First-principles data

Within HSEsol, 4H-germanium carbide is found to have a calculated electronic band gap of 2.90 eV. Within HSE06, a (1 0 0) slab of tetragonal VCr7 (space group I4/mmm, #139) (slab thickness = 10.0 Å) is found to have a calculated electronic band gap of 0.00 eV. ScGaO3 (space group P63cm) was studied in DSH, where its calculated electronic band gap equals 6.02 eV. Within r²SCAN, a (11-20) slab of rhombohedral SrCuBi (space group R3m, #160) (slab thickness = 4.6 Å) is found to have a calculated electronic band gap of 0.00 eV.